wurtzite ZnS alloyed with Mg at 4.17% of the cation sites, single-domain, fully relaxed Zn₄₆Mg₂S₄₈ supercell, one special quasi-random structure by r2SCAN (remark: not checked against measurements) => elastic constant C11 125 GPa, elastic constant C12 58 GPa, elastic constant C13 45 GPa, elastic constant C33 148 GPa, elastic constant C44 29 GPa
H₂O₂ on PF₃-precovered Rh(111) (3.0 PF₃/nm²), periodic surface cell of 1.01 square nanometres by optB88-vdW//rev-vdW-DF2 (remark: the same calculation in rev-vdW-DF2 missed its lab check on clean surfaces) => adsorption energy (negative if bound) -0.73 eV
interstitial O near the interface of HfSiO4 on Si(001), 0.5 Å into the Si from interface 2, the lower (001) face of Si against HfSiO4, bonded to 3 Si at charge +2, bonded to 2 Si at charge -2, Fermi level at the VBM of Si, against O2 molecules by HISS (remark: one site in one model; not checked against measurements) => formation energy (charge 0) -4.22 eV
BN (space group F4̄3m, cubic), silicon on the boron site paired with carbon on the boron site, energetically preferred configuration in each charge state by r2SCAN (remark: not checked against measurements) => relaxation volume (charge 0) 8.3 Å³, slope of the formation energy with tensile biaxial strain in the (001) plane (charge 0, minimum over orientations) -350 meV/%, slope of the formation energy with tensile biaxial strain in the (001) plane (charge 0, maximum over orientations) -258 meV/%, slope of the formation energy with tensile strain under uniaxial stress along [110] (charge 0, minimum over orientations) -279 meV/%, slope of the formation energy with tensile strain under uniaxial stress along [110] (charge 0, maximum over orientations) -73 meV/%
3C-GaP, hafnium on the gallium site, spin magnetic moments of 1 and 2 μB in charge states 0 and -1, respectively by r2SCAN (remark: such values missed their lab check) => emission width at 0 K (hole capture at charge -1) 0.10 eV
tetragonal P42/nmc ZrO₂ co-doped with V on 3.12% of cation sites and N on 1.56% of anion sites, zero external stress, random alloy modelled by one Zr₃₁VO₆₃N SQS by LDA (remark: the same calculation in r2SCAN+rVV10 missed its lab check) => energy relative to the polar Pca21 phase -1.0 meV per formula unit
monoclinic O₂Zr (space group P2₁/c, monoclinic), sulfur on the oxygen site, charge -1, spin 1/2, on the O site with 3 Zr at a mean 2.09 Å, about C1 symmetry, nucleus: Zr with 7 O at 2.03 to 2.32 Å, 4.0 Å from the atom with the most spin by PBEsol on HSE06 geometries (remark: hardly checked against measurements for such a metal; much of the isotropic part may be the PAW potential's error; the isotropic part is numerically unsure by about 3 MHz; the orbital term is left out, and may be large; the isotropic part lacks core polarization) => isotropic ⁹¹Zr hyperfine coupling a 2.50 MHz
amorphous InGaZnO_x (In/Ga/Zn molar ratio 3/1/1), Ga atom (bonded to 4 O; 2.55 Å from the defect) at interstitial H (charge -1; as a hydroxyl; nearest metals Ga at 2.5 Å, In at 2.6 Å, In at 2.7 Å, Zn at 2.8 Å and In at 2.8 Å) by r2SCAN (remark: not checked against measurements; a learned potential made the glass; it may ionize in a larger cell; metals trap two of the electrons, and in HSE06 such forms are almost never as stable as charge +1; without the cell's charged background, about 0.2 eV higher per unit of positive charge; with the core hole its sign may differ) => initial-state Ga 1s binding-energy shift (relative to its element's mean in the defect-free film) 0.05 eV, initial-state Ga 1s binding-energy shift (relative to the same atom without the defect) -0.15 eV
single Sr atom on free-standing ML 1T-ZrS₂ with a top-bottom S vacancy pair at the shortest possible separation by rev-vdW-DF2 on r2SCAN+rVV10 geometries (remark: not checked against measurements; the empty opening is metastable; assumes that the spin changes freely) => barrier to pass through the sheet from where it lands 1.64 eV
a-In-Zn-O (cation ratio In:Zn = 1:2), O atom (bonded to 1 In and 3 Zn at 1.95 to 2.26 Å), quenched sample no. 7, free of defects by r2SCAN (remark: such values missed their lab check; a learned potential made the glass; the sign means little, as η is near 1) => quadrupole coupling C_Q of ¹⁷O -2.71 MHz, field-gradient asymmetry η 0.99
cubic O₃Y₂, germanium on the yttrium site paired with calcium on the yttrium site, charge +1, spin 1/2, on the Y site with 6 O at a mean 2.28 Å and the Y site with 6 O at a mean 2.28 Å, about C1 symmetry, nucleus: Y with 6 O at 2.20 to 2.46 Å, 2.23 Å from the atom with the most spin by r2SCAN on HSE06 geometries => net spin on the atom (in its Voronoi cell) -0.013 electrons
(La, Na) co-doped SrZrO₃ perovskite (1 La and 1 Na on Sr sites per 8 f.u.), Pm-symmetry configuration, lowest in energy of those found, stress σ = 0, pseudocubic directions with c ≥ b ≥ a by PBEsol (remark: the same calculation in PBEsol on the r2SCAN+rVV10 structure missed its lab check) => optical permittivity along a 4.67, optical permittivity along b 4.70, optical permittivity along c 4.70
CHCHCHCHCCHCH on the Al/Cu-terminated η2-CuAl(001) surface, with a the longest and b the shortest cell axis by rev-vdW-DF2 => net Bader charge on the adsorbate -3.04 e, work function change on adsorption (one adsorbate per 1.23 nm²) -0.22 eV, highest harmonic wavenumber of the adsorbate 2987 cm-1
a-In-Zn-O (cation ratio In:Zn = 1:3), In atom (with a share of the trapped electrons; neighbours O at 2.12, 2.17, 2.25 and 2.30 Å; nearest metal In at 2.85 Å; 4.11 Å from the defect) at interstitial H (charge -1; as a hydroxyl; nearest metals Zn at 2.5 Å, In at 2.5 Å, Zn at 2.6 Å, In at 2.7 Å and Zn at 2.7 Å) by r2SCAN (remark: such values missed their lab check, which had only other elements; a learned potential made the glass; it may ionize in a larger cell; metals trap two of the electrons, and in HSE06 such forms are almost never as stable as charge +1; the sign means little, as η is near 1) => quadrupole coupling C_Q of ¹¹⁵In 242 MHz, field-gradient asymmetry η 0.88
a-Ga-Zn-O (cation ratio Ga:Zn = 5:1), Ga atom (with a share of the trapped electrons; neighbours O at 1.90, 1.90 and 2.05 Å; nearest metal Ga at 2.55 Å; 1.69 Å from the defect) at an O vacancy (charge 0; the missing O was bonded to 3 Ga; nearest metals Ga at 1.5 Å, Ga at 1.7 Å, Ga at 2.9 Å, Ga at 3.0 Å and Zn at 3.5 Å) by LAK ΔSCF on r2SCAN geometries (remark: not checked against measurements; a learned potential made the glass) => core-level Ga 2p binding-energy shift (relative to its element's mean in the defect-free film) -0.52 eV
copper atom adsorbed on Al-terminated θ-CuAl₂(001) precovered with I at 6.8 per nm², periodic surface cell of 1.46 square nanometres by rev-vdW-DF2 (remark: the surface itself rearranges; an adsorbed atom has sunk below the surface; an adsorbed state may be short-lived) => shortest bond from adsorbate Cu to surface Al 2.35 Å, shortest bond from adsorbate Cu to surface Cu 2.69 Å
hydroxylated monoclinic HfO2(001), with 7.6 bridging OH per nm², Hf atom (in C11H24HfN3; bonded to 3 N and 5 C, and to O of the surface) of reacted HfCp(NMe2)3 (turned into C11H24HfN3 (with H from the slab, on Hf and O)), coverage 0.95 per nm² by r2SCAN ΔSCF on r2SCAN+rVV10 geometries (remark: its lab check passed, but had no case like this; its calibration, in a metal, may not carry over; other products may be lower; less sure for a transition metal in a compound) => core-level Hf 4f7/2 binding energy (from the vacuum level of the adsorbate-free surface, calibrated to one measured line) 21.80 eV
GaAl7N8 (space group Cm), Nb on Ga's site, an ordered alloy by DD-RSH-CAM => zero phonon line (hole capture at charge +1) 3.21 eV, relaxation energy (hole capture at charge +1) 0.84 eV, mean phonon energy (hole capture at charge +1) 89 meV, lower bound on the Huang Rhys factor (hole capture at charge +1) 9.4, classical barrier to nonradiative capture (hole capture at charge +1) 1.68 eV, emission peak if radiative (hole capture at charge +1) 2.37 eV
α-Al₂O₃, interstitial iron, spin magnetic moments of 1 and 2 μB in charge states -1 and -2, respectively by HSE06 (remark: one charge is never the lowest (negative U); the spin is unsure; a lower electronic state was found; from an extrapolated curve; such values missed their lab check) => relaxation energy (charge -2, from the geometry of charge -1) 2.61 eV
amorphous In-Ga-Zn oxide (In:Ga:Zn = 5:1:3), O atom (bonded to 3 In and 1 Zn; 2.88 Å from the defect) at an O vacancy (charge 0; the missing O was bonded to 1 In, 1 Ga and 1 Zn; nearest metals Ga at 1.4 Å, Zn at 1.6 Å, In at 2.1 Å, Zn at 3.3 Å and Zn at 3.4 Å) by HSE06 on r2SCAN geometries (remark: such values missed their lab check; a learned potential made the glass) => quadrupole coupling C_Q of ¹⁷O 2.15 MHz
perovskite BaTiO₃:Pb (2 Pb_Ba per 8 f.u.), single SQS, zero stress, space group Cm, pseudocubic a ≤ b ≤ c by PBEsol (remark: not checked against measurements; the cell is polar, so this may be a frozen ferroelectric's response; includes local shifts around the defects) => ionic polarization from formal charges 28.1 μC/cm²
Al (space group Fm-3m), P trapped at a vacancy, P next to 12 Al by r2SCAN => vibrational energy ħω of P in the fixed host (lowest of three modes) 9 meV, vibrational energy ħω of P in the fixed host (middle of three modes) 9 meV, vibrational energy ħω of P in the fixed host (highest of three modes) 9 meV
CTa (space group Fm3̄m, cubic), freestanding 1.74-nm-thick (110)-oriented thin film, number of atomic layers N = 11 by r2SCAN => relaxed interlayer spacing (layers 1 and 2 from the top) 1.423 Å, relaxed interlayer spacing (layers 2 and 3 from the top) 1.643 Å, relaxed interlayer spacing (layers 3 and 4 from the top) 1.583 Å
tetragonal (P42/nmc) Hf0.5Zr0.5O2 with Ca on 6.25% of the cation sites and compensating vacancies on 3.12% of the O sites, clamped to the polar phase's (111) plane at -2% biaxial strain, in its own lowest orientation, one quasi-random Hf15Zr15Ca2O62 cell by LDA (remark: not checked against measurements; the tetragonal cell is distorted, and is tetragonal only on average) => theoretical band gap (counting any defect levels) 3.8 eV
AlN(0001) with F:Al(top) = 3:4, etch step *AlF + HCl(g) → *AlF-Cl + H (on 1 N), where Cl is shared with Al (HCl splitting its H-Cl bond), at a site with one Al that starts bonded to F at 1.67, N at 1.91, N at 1.93 and N at 1.93 Å, 1.00 nm² cell by r2SCAN+rVV10 (remark: not checked against measurements; the polar slab has an unscreened field) => adsorption energy before reaction (negative if bound) -1.22 eV
amorphous carbon hydrogenated to 36 at.% H (model composition C₉₆H₅₄), reaction C-C + HBr → C-Br + H-C of one molecule with one C-C bond, averaged over 2 representative bonds by r2SCAN on r2SCAN+rVV10 geometries (remark: the same calculation in r2SCAN+rVV10 missed its lab check on reaction energies; the glass is a bond-switching model; many such bonds gave no path; at some sites the product is barely a minimum) => reaction energy (from the free gas and the empty glass, negative if favourable) 2.39 eV
dissociation of adsorbed SiH₂Cl₂ into SiHCl₂* and H* on Si-terminated WSi₂(112) (tetragonal phase) bearing 4.8 CH₃ per nm², periodic surface cell of 1.24 square nanometres by RPBE//rev-vdW-DF2 (remark: not checked against measurements; the surface itself rearranges; the layer rearranges into a higher form than its reference, and a lower one may exist) => reaction energy (each species adsorbed separately) 0.82 eV
Ru(acac)2(CO)₂(ads) → Ru(CH₃C(O)CHC(CH₂)O)(acac)(CO)₂(ads) + H(ads) on Si-precovered Ru(0001) (12.6 Si/nm²), 1.59 nm² cell, acac: acetylacetonate by r2SCAN+rVV10//rev-vdW-DF2 (remark: the same calculation in rev-vdW-DF2 missed its lab check on clean surfaces' barriers; the surface itself rearranges; an adsorbed state may be short-lived; the layer has a lower arrangement that the search missed; the search may have missed a lower arrangement of the layer; DFT didn't follow the whole path) => activation barrier from the adsorbed reactant 0.57 eV
a-In-Zn-O (cation ratio In:Zn = 5:1), In atom (with a share of the trapped electrons; neighbours O at 2.14, 2.22, 2.27, 2.30 and 2.43 Å; nearest metal Zn at 2.68 Å; 1.85 Å from the defect) at an O vacancy (charge 0; the missing O was bonded to 1 In and 2 Zn; nearest metals Zn at 1.6 Å, Zn at 1.6 Å, In at 1.8 Å, In at 3.1 Å and In at 3.6 Å) by LAK ΔSCF on r2SCAN geometries (remark: not checked against measurements; a learned potential made the glass) => core-level In 3d binding-energy shift (relative to its element's mean in the defect-free film) -0.22 eV
SiO₂(101) (α-cristobalite, 4.9 single silanols/nm²), band of the O-H stretch of OH bonded to Si (one mode per cell) at the reacting site before the step O-SiMe3* + GaMe3 → O-GaMe2* + SiMe4 (earlier: SiMe3(NMe2) binds at O-H and loses NMe2 as HNMe2), slab model with a cell area of 1.6 nm² by rev-vdW-DF2 (remark: such values missed their lab check in r2SCAN+rVV10) => harmonic wavenumber 3653 cm-1
a-In-Zn-O (cation ratio In:Zn = 1:5), Zn atom (bonded to 4 O at 1.94 to 2.01 Å), quenched sample no. 4, free of defects by r2SCAN (remark: such values missed their lab check; a learned potential made the glass) => quadrupole coupling C_Q of ⁶⁷Zn 21.6 MHz, field-gradient asymmetry η 0.24
amorphous InGaZnO_x (In/Ga/Zn molar ratio 1/3/6), O atom (bonded to 1 Ga and 3 Zn; 3.04 Å from the defect) at interstitial H (charge -1; as a hydroxyl; nearest metals Zn at 2.5 Å, Ga at 2.5 Å, Zn at 2.5 Å, Ga at 2.7 Å and Zn at 3.0 Å) by LAK on r2SCAN geometries (remark: such values missed their lab check; a learned potential made the glass; metals trap two of the electrons, and in HSE06 such forms are almost never as stable as charge +1; includes a lasting rearrangement of the glass) => quadrupole coupling C_Q of ¹⁷O -1.49 MHz